formula, system, method, remark, "core-level F 1s binding-energy shift (relative to F bonded to Cl in gaseous ClF3, a mean over 3 such atoms) [eV]", "initial-state part of the F 1s shift (relative to F bonded to Cl in gaseous ClF3, a mean over 3 such atoms) [eV]", "final-state (screening) part of the F 1s shift (relative to F bonded to Cl in gaseous ClF3, a mean over 3 such atoms) [eV]"
"(001) facet of monoclinic-phase HfO₂, fluorinated to 7.6 bridging F per nm²", "F atom (bonded to Hf of the surface) of reacted ClF3 (split into ClF2 (on O) and F (on Hf)), adsorbed at a surface density of 0.95 × 10¹⁴ per cm²", r²SCAN ΔSCF on r²SCAN+rVV10 geometries, "not checked against measurements; one of several forms of this termination; the surface is metastable, as it has a lower form; other products may be lower", -3.27, -1.88, -1.39